Computed values

We ran r2SCAN on AsGa4In2NP4 [P1, no. 1] (-0.5% biaxial strain parallel to (100)) (remark: without LO-TO splitting) and found that its highest phonon wavenumber at q = 0 (without LO–TO splitting) is 548 1/cm.
When AsSeSn2 [R-3m, no. 166] is calculated with HSE06 (remark: without LO-TO splitting), the highest phonon wavenumber at q = 0 (without LO–TO splitting) is 149 1/cm.
We ran PBEsol on Cu3Au-type Pt3V (-3% uniaxial strain parallel to [001]) (remark: without LO-TO splitting) and found that its highest phonon wavenumber at q = 0 (without LO–TO splitting) is 197 1/cm.
We ran PET-OMat-S (machine-learned potential) on La3RhAl3Sn2 [P-62m] (remark: without LO-TO splitting) and found that its highest phonon wavenumber at q = 0 (without LO–TO splitting) is 292 1/cm.